First-principles data

* Cu3Co4(11-20) surface (R-3m, No. 166), 6.2 Å film: PBEsol magnetic moment per atom 1.0 Bohr magnetons per atom
* LaIrPtSi2 (P4/nmm), (100) surface, 6.3 Å film: vdW-DF-cx (remark: doubtful: it includes the strain energy of another functional's geometry) specific surface energy 2.0 J/m^2
* Al2GaAsSb2(010) surface (Cm, No. 8), 6.4 Å film: PBEsol EA 4.8 eV
* W3NbSSe7 (Pm, No. 6): GFN1-xTB (tight binding) average DOS within approximately ±0.4 eV of the Fermi level 0.392 states/eV per atom
* PtFe2B2 (P4/mbm, No. 127): PBEsol transverse sound velocity v_t of the polycrystalline aggregate 2.915 km/s, elastic Debye temperature θ_D 459.2 K
* AlB2 (P6/mmm, No. 191): LDA average DOS within approximately ±0.4 eV of the Fermi level 0.138 states/eV per atom
* ordered WSi1.5Ge0.5 (Amm2, No. 38): TASK average DOS within approximately ±0.4 eV of the Fermi level 0.290 states/eV per atom
* Tl2PtCl6 (Fm-3m), (111) surface, 22.4 Å film: TM EA 4.9 eV
* SnNa4Se4(001) surface (P-421c, No. 114), 10.9 Å film: r2SCAN EA 3.8 eV
* Ga3CuTi3(001) surface (C2/m, No. 12), 13.4 Å film: r2SCAN average DOS within approximately ±0.2 eV of the Fermi level 0.682 states/eV per atom
* Sn2Ag5 (P-1, No. 2), substitutional Au impurity at the Ag site (next to 8 Ag and 4 Sn), 1 in 20: r2SCAN length of lattice vector a 5.203 Å, b-axis lattice constant 7.254 Å, c lattice constant 7.702 Å, average distance from the impurity site to the 12 nearest atoms 3.006 Å, lattice volume change on a per-atom basis 0.011 %
* Pt3TiCa2Si4 (P-4m2, No. 115), neutral missing Si atom (site 1 of 3), 40-atom cell: LDA average DOS within approximately ±0.4 eV of the Fermi level 0.504 states/eV per atom
* L12 Pd3Ti, substitutional Pt impurity at the Pd site, 4.17% Pt: r2SCAN average DOS within approximately ±0.4 eV of the Fermi level 0.775 states/eV per atom
* Al4InN2P3(11-20) surface (R3m, No. 160), 3.6 Å film: HSE06 EA 3.3 eV
* Cu3Pd3Cr (P63/m, No. 176): HSE06 (remark: not the ground state) magnetic moment per atom 0.6 Bohr magnetons per atom
* anatase TiO2 (I41/amd), (110) surface, 6.7 Å film: HSE06 calculated E_g 3.7 eV; vs lab value: bulk TiO2 (anatase, I41/amd): band gap 3.2 eV (bulk value)
* ordered GaP0.6As0.4(010) surface (Cm, No. 8), 7.8 Å film: HSE06 specific surface energy 0.8 J/m^2
* CrAgP2S6 (P2/c, No. 13), 2D sheet, 1 layer: PBEsol+DMFT (remark: not the ground state) largest persistent d-electron local moment in the paramagnet 3.142 μB, largest instantaneous d-shell magnetic moment 3.349 μB
* Hf6N5 (C2/m, No. 12): r2SCAN-L average DOS within approximately ±0.4 eV of the Fermi level 0.352 states/eV per atom
* TaSi2 (P3112), Ir substituting for Si, 1 in 18: LDA average DOS within approximately ±0.4 eV of the Fermi level 0.364 states/eV per atom
* FeAsTe (P21/c, No. 14): r2SCAN length of lattice vector a 6.199 Å, b-axis lattice constant 6.099 Å, c lattice constant 6.223 Å, mass density 7.994 g/cm3, average nearest-neighbor distance ⟨d_NN⟩ 2.401 Å, cell angle beta (conventional cell) 114.2 deg; vs lab value: density 7.98 g/cm³ (arsenopyrite type, 298 K, X-ray density)
* Rh3Mg2Ge2 (R-3m, No. 166): PBEsol lowest optical phonon frequency at Γ (imaginary shown as negative) 103.0 1/cm
* Ni3Fr2S4(110) surface (Fmmm, No. 69), 5.1 Å film: r2SCAN+rVV10 magnetic moment per atom 0.2 Bohr magnetons per atom
* Zn2CdO3(010) surface (Cc, No. 9), 10.1 Å film: SevenNet-0 (machine-learned potential) specific surface energy 0.8 J/m^2
* Y3FeAg, (010) film, about 8 Å thick (on the ordered crystal's own axes), with Cu for the outermost Ag: HSE06 calculated E_g 0.0 eV
* MnP-type FeAs (Pnma), (001) surface, 5.9 Å film: PBEsol+SOC (remark: not the ground state) WF 4.9 eV
* HgSn2PbSe4 (P2/m, No. 10): PBEsol cell volume per atom 26 Å³/atom
* ordered Si0.5Ge0.5 (P4122, No. 91), substitutional Sb impurity at the Si site, 1 in 32: TM calculated max. energy gap near E_F 0.412 eV, calculated HOMO-LUMO gap 0.000 eV; vs lab value: Si0.5Ge0.5 (alloy, amorphous): optical gap 1.43 eV (film, hydrogenated a-Si,Ge:H, about 50 at.% Ge, magnetron sputtered, Tauc plot)
* chalcopyrite GaAgS2, substitutional Ge impurity at the Ag site, 1 in 8: N12 (remark: doubtful: it includes the strain energy of another functional's geometry) substitution energy E_sub 2.1 eV
* SnLi2F6(001) surface (P42/mnm, No. 136), 18.4 Å film: MS-PBEl EA 2.8 eV
* CdPdCe(10-10) surface (P-62m, No. 189), 13.1 Å film: PBEsol (remark: doubtful) magnetic moment per atom 0.3 Bohr magnetons per atom
* Ru4Ti5MgZr2 (Imma, No. 74), far pair: r2SCAN+SOC (remark: doubtful: it includes the strain energy of another functional's geometry) E_int of the pair (< 0 for attraction) 0.110 eV